Calculated properties

r²SCAN+rVV10 gives P63/mmc InGaO3(0001) on Fm-3m PoO2(111) a separation work of 1.33 J m-2, a minimum distance across the interface d_min of 1.86 Å and an interface dipole potential step ΔV of 2.01 eV. r2SCAN predicts that RuSc on amorphous ZrO2 (remark: a learned potential made the glass) has a Φ_m of the separated electrode of 3.319 eV and a work of separation W_sep without relaxation of 4.328 J m-2. r²SCAN+rVV10 with HSE06 band edges predicts that the As2Se3 (010) (P2_1/c)/MgGeAs2 (001) (I-42d) heterojunction has a barrier height for holes going from As2Se3 to MgGeAs2 of -0.13 eV and a barrier height for electrons going from MgGeAs2 to As2Se3 of 0.32 eV. r²SCAN+rVV10 predicts that Ir (111) in contact with LiF (110) (rock salt type) has a vertical distance across the interface of 2.51 Å. r²SCAN+rVV10 predicts that Zn(0001) on Sn-ended Zr2SnC(0001) (211 MAX structure) has an ideal work of separation (W_sep) of 1.30 J m-2, a work of adhesion (capped at twice the metal surface energy) of 1.15 J m-2, a wetting angle θ of 0 ° and a vertical distance across the interface of 2.90 Å. r²SCAN with HSE06 band edges predicts that LaPd5 on top of 4H-SiC (0001) (remark: this method failed its lab check) has an n-type Schottky barrier of 1.48 eV and a p-type Schottky barrier of 1.65 eV. r²SCAN with HSE06 band edges gives RhSi on top of Si (001), with interfacial F (remark: this method failed its lab check) an n-type Schottky barrier of 0.68 eV and a p-type Schottky barrier of 0.44 eV. r2SCAN predicts that Mo3Os on top of diamond (110) has an interfacial energy of 4.00 J m-2. r²SCAN+rVV10 gives P42/mnm TiO2(101) on Fm-3m Rh(111) (remark: an idealized interface; this method failed its lab check) an inverse interface capacitance (electronic response only) of -1.5 m²/F and a ΔEOT (frozen ions) of -0.5 Å. r²SCAN with HSE06 band edges gives Nb2AlC on top of 6H-SiC (000-1) (remark: this method failed its lab check) an n-type Schottky barrier of 0.36 eV and a p-type Schottky barrier of 2.55 eV. HSE06 with spin–orbit coupling predicts that the interface of InxAl1−xP (x = 0.0625) with GaAs on GaAs(001) has a barrier height for electrons going from In0.0625Al0.9375P to GaAs of 0.259 eV, a barrier height for holes going from In0.0625Al0.9375P to GaAs of -0.874 eV, a calculated E_g(In0.0625Al0.9375P) of 1.919 eV and a calculated E_g(GaAs) of 1.304 eV. r²SCAN+rVV10 with HSE06 band edges gives 1L-MoSi2N4 supported on Ni (100) (remark: this method failed a lab check: a barrier's change between two contacts, against spectra) an n-type Schottky barrier of 0.001 eV and a p-type Schottky barrier of 2.376 eV. r²SCAN+rVV10 predicts that AlSb (110) (F-43m) on top of Sr3BiN (110) (Pm-3m) has a separation work of 0.76 J m-2, a minimum distance across the interface d_min of 2.08 Å and an interface dipole potential step ΔV of 2.62 eV. r²SCAN+rVV10 with HSE06 band edges predicts that the Li3NbO4 (100) (I-43m)/Cs2S (001) (Pnma) heterojunction has a barrier height for holes going from Li3NbO4 to Cs2S of -2.54 eV and a barrier height for electrons going from Cs2S to Li3NbO4 of -0.28 eV. r²SCAN+rVV10 predicts that SnTe (100) (Fm-3m) on top of As2Te3 (201) (C2/m) has a separation work of 0.32 J m-2, a minimum distance across the interface d_min of 3.11 Å and an interface dipole potential step ΔV of -0.17 eV. r²SCAN+rVV10 with HSE06 band edges gives the PbTe (110) (Fm-3m)/SmSF (001) (P4/nmm) heterojunction (remark: 4f levels left out) a barrier height for holes going from PbTe to SmSF of 2.09 eV. r²SCAN with hybrid band edges gives an amorphous Nb0.7Al0.3O2.2 gate dielectric on 4H-SiC (remark: a learned potential made the glass) a valence band offset (VBO, barrier for holes from 4H-SiC into Nb0.7Al0.3O2.2) of 2.71 eV. HSE06 with spin–orbit coupling gives GaSb/Cd0.0625Mg0.9375S0.5Te0.5 on GaSb(110) a barrier height for holes going from GaSb to Cd0.0625Mg0.9375S0.5Te0.5 of 1.698 eV, a calculated E_g(GaSb) of 0.593 eV and a calculated E_g(Cd0.0625Mg0.9375S0.5Te0.5) of 2.668 eV. r²SCAN with hybrid band edges predicts that amorphous Ga0.8Mg0.2O1.02N0.25 on 4H-SiC (remark: a learned potential made the glass) has a valence band offset (VBO, barrier for holes from 4H-SiC into Ga0.8Mg0.2O1.02N0.25) of 1.911 eV. r²SCAN+rVV10 predicts that Fddd Sc2Te3(001) on P42/mnm MgF2(101) has a separation work of 0.55 J m-2, a minimum distance across the interface d_min of 2.13 Å and an interface dipole potential step ΔV of 0.56 eV. r²SCAN with HSE06 band edges gives crystalline RhTa deposited on amorphous Al2O3 (remark: a learned potential made the glass; doubtful) a p-type Schottky barrier of 4.268 eV. r²SCAN+rVV10 gives Mo (110) in contact with CuAlO2 (01−12) (delafossite type) a vertical distance across the interface of 1.82 Å. r²SCAN+rVV10 gives the CdSe (110) (F-43m)/ZnTe (110) (F-43m) heterojunction (remark: this method missed its lab check) a barrier height for electrons going from ZnTe to CdSe of -1.50 eV. As measured, the interface of ZnTe with CdSe has a conduction band offset of 1.35 eV (ZnTe's edge is the higher, film). r2SCAN gives V3Sb on top of O-terminated diamond (111) an interfacial energy of -4.44 J m-2.